Calculated properties

We ran r2SCAN on AgHfSi2O7 (C2) and found that its field gradient Vzz (Ag) is -12.4 ×10²¹ V/m², its field gradient's asymmetry (Ag) is 0.19, its field gradient Vzz (Hf) is 19.6 ×10²¹ V/m², its field gradient's asymmetry (Hf) is 0.19, its quadrupole coupling size (Hf) is 1597 MHz and its highest NQR line (Hf) is 341 MHz.

When SrIn3Bi2 (C2/m) is calculated with r2SCAN+rVV10, the mean Bader charge (Sr) is 1.37 e, the mean Bader charge (In) is 0.08 e and the mean Bader charge (Bi) is -0.80 e.

We ran r2SCAN on MgTi2Pt9 (P4/mmm) (remark: metallic, and in good metals electrons carry most of the heat) and found that its bulk over shear modulus is 2.21, its longitudinal sound speed is 4.71 km/s, its transverse sound speed is 2.50 km/s, its mean sound speed is 2.80 km/s, its Debye temperature is 337 K and its minimum lattice thermal conductivity is 0.89 W/(m K).

When AgCr(SeO3)2 (Pna2_1) is calculated with r2SCAN+U, the volume is 13.8 Å³ per atom.

When KTl3Br6 (P2_1/c) is calculated with r2SCAN+rVV10, the electrons per atom (filled shells, K 3p) is 6.0, the band centre from the valence band top (filled shells, K 3p) is -12.31 eV, the electrons per atom (filled shells, Tl 6s) is 1.7, the band centre from the valence band top (filled shells, Tl 6s) is -3.79 eV, the electrons per atom (filled shells, Tl 6p) is 1.0 and the electrons per atom (filled shells, Br 4p) is 5.4.

We ran r2SCAN on PbHfSi2O7 (C2) and found that its electrons per atom (filled shells, Pb 6s) is 1.9, its band centre from the valence band top (filled shells, Pb 6s) is -4.86 eV, its electrons per atom (filled shells, Pb 6p) is 0.8, its band centre from the valence band top (filled shells, Pb 6p) is -3.68 eV, its electrons per atom (filled shells, Hf 5d) is 1.7 and its band centre from the valence band top (filled shells, Hf 5d) is -4.13 eV.

We ran r2SCAN on KTeOF3 (P4_2/n) and found that its distance to the next valence band is 0.00 eV.

When Li8Pb2Mn2O11 (P1) is calculated with r2SCAN+U, the formation energy is -1.88 eV per atom.